1. As vacancy with added H near the Al2O3/As-terminated GaAs(001) interface, 0.7 Å inside the GaAs from interface 1, where its top As-terminated (001) surface meets Al2O3: TASK (remark: one site in one model; a metastable level in HSE06; its depth differs with its charge; the same calculation in HSE06 missed its lab check) +2/+1 trap level above the GaAs valence band edge 0.32 eV